Within r²SCAN+rVV10, Ba2 Bi1 Sn2 (space group Immm, orthorhombic) is found to have a total magnetic moment per atom of 0.00 μ_B/atom. Fe1 Mn3 (space group P4/mmm, tetragonal) was studied in r²SCAN, where its total magnetic moment per atom equals 1.24 μ_B/atom. Fe1 Ga1 Ta4 (space group P4/mmm, tetragonal) was studied in r²SCAN, where its mass density equals 14.30 g cm⁻³, its decomposition energy (negative if stable) equals 160 meV atom⁻¹, its atomisation energy per atom equals 6.58 eV/atom and its DOS at the Fermi level equals 0.58 per eV per atom. Within r²SCAN, In1 Mo1 Ti2 (space group Fm-3m, cubic) is found to have a formation energy of -0.20 eV/atom. MgHgTe2 (space group I-42d) was studied in HSE06, where its atomic volume equals 34.7 Å³/atom. HfZr2N (space group Cmc21) was studied in r²SCAN, intrinsic part, bands filled at 300 K, where its r2SCAN spin Hall conductivity with spin polarization parallel to the spin current equals 190 ħ/e S/cm and its r2SCAN SHC equals -27 ħ/e S/cm. Within r²SCAN, Sc3S4 (space group I4/mmm) is found to have a formation energy of -2.17 eV/atom. Within r²SCAN, Ca6 S8 Zr1 (space group Fm-3m, cubic) is found to have a phonon thermal conductivity κph in the direction where it is highest, from the Boltzmann equation with r2SCAN at 300 K of 5.92 W m-1 K-1.